First-principles data

Crystal; System; Theory; Remark; Result
amorphous SiO2 with 4.1 OH per nm²; "reaction [C4H10O2Si]H* + MoO2Cl2 → [C4H10O2Si]MoO2Cl* + HCl at a full inhibitor layer of butyltrihydroxysilane (bound by Si(nBu)(OH)3 + H* → SiC4H11O2* + H2O; 2.8 per nm²), 1.45 nm² cell, gas at 10 Pa"; transition-state theory on optB88-vdW//r2SCAN+rVV10; "not checked against measurements; one patch of a glass that a learned potential made; the slab has a lower form; with estimated vibrations"; "activation energy for reaction out of the adsorbed state from the Arrhenius equation at 400 °C 0.72 eV; lg(k/s⁻¹) for the reaction starting from the adsorbed state, 400 °C 7.8; log10(k_rev/s⁻¹) at 400 °C 11.5; log10 of the reactive uptake coefficient at 400 °C -2.5"
amorphous Si3N4 film surface with NH2 and NH site densities of 4.3 and 4.3 nm⁻², respectively; "reaction N-H* + MoO2Br2 → N-MoO2Br* + HBr at a full inhibitor layer of acetylacetone (enol) (bound by Hacac + NH2* → C5H7O2* + NH3; 3.4 per nm²), less one molecule per cell,, 10 Pa gas pressure, 1.16 nm² cell"; transition-state theory on r2SCAN+rVV10; "not checked against measurements; from a constrained structure, not a true saddle; its edge-sharing tetrahedra may be unusually reactive; one patch of a glass that a learned potential made; the products lie above the transition state; the slab has a lower form; with estimated vibrations"; "activation energy for reaction out of the adsorbed state from the Arrhenius equation at 400 °C 1.11 eV; log10 A (s⁻¹), reaction from the adsorbed state, 400 °C 13.2; lg(k/s⁻¹) for the reaction starting from the adsorbed state, 400 °C 4.9; log10 of the reactive uptake coefficient at 400 °C -5.8"